| Crystal | Symmetry | Case | Method | Theoretical E_g (direct) [eV] |
|---|---|---|---|---|
| Y₂In₂AlN₅ | No. 166 | sheared by +4.5% between the [0001] and [11-20] axes | DFT (r2SCAN) | 2.028 |
| MgCd₃Te₄ | No. 25 | - | hybrid DFT (HSE06) | 1.888 |